| Crystal | Space group | System | Functional | Remark | Heat of formation [eV/atom] | experimental value |
|---|---|---|---|---|---|---|
| MgTiCl6 | #147 | - | PET-OMAD-S (machine-learned potential) | - | -1.69 | - |
| Sc2Al3SiGe | #2 | P-1 chemical order, 0% hetero-pairs | HSE06 | doubtful: it includes the strain energy of another functional's geometry | -0.54 | - |
| CoReO4 | #65 | - | r2SCAN | - | -1.49 | - |
| Ru5RhCo10 | #21 | - | optPBE-vdW | doubtful: it includes the strain energy of another functional's geometry | 0.16 | - |
| HgGaAlSe3Te | #1 | - | SevenNet-l3i5 (machine-learned potential) | - | -0.53 | - |
| SiSb4Te7 | P-3m1 | - | r2SCAN | doubtful: it includes the strain energy of another functional's geometry | -0.06 | - |
| TlZn2I5 | C2 | - | r2SCAN | - | -0.84 | - |
| ordered HfS0.5Se1.5 | #42 | - | rVV10 | - | -0.95 | - |
| WRu2Zn | #225 | - | vdW-DF3-opt1 | - | -0.12 | - |
| AgGaTe2 | #46 | - | r2SCAN | - | -0.27 | AgGaTe2 (I-42d): formation enthalpy -119.6 kJ/mol (298 K, EMF) |
| CaFeSi2 | #63 | - | PBEsol | - | -0.44 | - |
| Zr4CoPt3Ge4 | #6 | - | r2SCAN-L | doubtful: it includes the strain energy of another functional's geometry | -0.87 | - |
| Au2In2Bi | #156 | - | LDA | doubtful: it includes the strain energy of another functional's geometry | 0.06 | - |
| Na4Tl4As3P | P1 | - | r2SCAN | - | -0.25 | - |
| UPt4Ag | F-43m | - | PBEsol | doubtful: the cells may be in different spin or electronic states, so their differences needn't come from the stated change | -0.48 | - |
| Y2CuAgSe4 | #12 | C2/m chemical order, 0% hetero-pairs | HSE06 | - | -1.45 | - |
| ordered In0.6Ga0.4Sb | #119 | - | HSE06 | doubtful: it includes the strain energy of another functional's geometry | -0.22 | - |
| Nb3Cu4 | #139 | - | SCAN | doubtful: it includes the strain energy of another functional's geometry | 0.15 | - |
| ordered Sn1.5Si1.5N4 | #5 | - | HSE06 | doubtful: two programs disagree under PBEsol | -0.36 | - |
| NiPdSi2 | P4mm | - | MACE-MPA-0 (machine-learned potential) | - | -0.42 | - |
| Sn2PtTe6 | P-3m1 | - | rev-vdW-DF2 | - | -0.21 | - |
| Al3BN2Sb2 | #6 | - | MACE-MPA-0 (machine-learned potential) | doubtful: it includes the strain energy of another functional's geometry | -0.30 | - |
| CoNi5 | #123 | - | r2SCAN | - | -0.01 | - |
| CaIn2O4 | #227 | - | BEEF-vdW | - | -2.06 | - |
| Pb2SnS2Te | #139 | - | r2SCAN | - | -0.49 | - |
| Bi2FeScO6 | #123 | - | SCAN | doubtful: it includes the strain energy of another functional's geometry | -1.71 | - |
| Mg2Zn5S5Se2 | #160 | - | SG4 | doubtful: it includes the strain energy of another functional's geometry | -0.85 | - |
| TlCuSe | #194 | - | HSE06 | - | -0.37 | TlCuSe (P4/nmm): formation enthalpy -80.5 kJ/mol (298 K, EMF) |
| CrMn3 | #221 | - | MS-PBEl | - | 0.32 | - |
| AuCuTe | #63 | - | SOGGA11 | - | -0.01 | - |
| Ge3Sn3C4 | R3m | - | MS-PBEl | doubtful: it includes the strain energy of another functional's geometry | 0.91 | - |
| NbSiC2 | #156 | - | PET-OMat-S (machine-learned potential) | - | 0.11 | - |